First-principles data

At the r²SCAN+rVV10 level, an isolated slab with 6 metal-atom layers built from bulk P42/nmc Hf0.5Zr0.5O2 in the (101) orientation (indexed on a 3.6 × 3.6 × 5.2 Å cell, Hf and Zr in alternate planes, 1×2 cell, bare, doped with 2 La for Hf and 1 O vacancy per 90 Å² cell, dopants in the middle layers) (remark: not checked against measurements; the doped film is only metastable) shows a layer-resolved mean bond-vector change on doping, cation layer 1 from the higher-E_vac face of the pristine film of 0.10 Å, a layer-resolved mean bond-vector change on doping, cation layer 2 from the higher-E_vac face of the pristine film of 0.10 Å, a layer-resolved mean bond-vector change on doping, cation layer 3 from the higher-E_vac face of the pristine film of 0.16 Å, a layer-resolved mean bond-vector change on doping, cation layer 4 from the higher-E_vac face of the pristine film of 0.38 Å, a layer-resolved mean bond-vector change on doping, cation layer 5 from the higher-E_vac face of the pristine film of 0.26 Å and a layer-resolved mean bond-vector change on doping, cation layer 6 from the higher-E_vac face of the pristine film of 0.20 Å.